DFT results

an O vacancy holding one H in amorphous InGaZnO4 of low density (4.75 g/cm³), charge 0, with H bonded to Ga at 1.56 Å, and 2.70 Å from the nearest O; DFT (r2SCAN) (remark: a learned potential made the glass); Bader atomic charge of H -0.39 e
H at an interstitial site in amorphous In-Ga-Zn oxide (In:Ga:Zn = 1:2:1 at. ratio), charge 0, H coordinated to Zn at 1.94 Å, nearest-neighbour O of H at 2.18 Å; DFT (r2SCAN) (remark: a learned potential made the glass); Bader atomic charge of H -0.06 e